Simulation summary

Calculations on the band of the scissor of SiH2 bonded to two Si (one mode per cell) at the reacting site after the step Si2H6(g) → Si2H5* + H* (at an adatom and the nearest rest atom (bare Si and bare Si)) on clean Si(111)-2×2 with adatoms (1.5 nm² cell) with r2SCAN+rVV10 (remark: not checked against measurements; this method's intensities are noisy on Si and Ge, and weak ones by twofold or more; the product may have lower forms) yield a surface-normal component of the infrared intensity per cell of 4.7 km/mol.